Calculated properties

1. a Ge dangling bond (backed by two Si and one Ge) with added OH near the interface of SiO2 on relaxed Si0.5Ge0.5(001), 1.4 Å into the Si0.5Ge0.5 from interface 1: HISS (remark: one site in one model; shallow levels aren't counted; a lower structure may be missing; its depth differs with its charge) thermodynamically stable charge state for all Fermi levels in the Si₀.₅Ge₀.₅ gap 0.00 e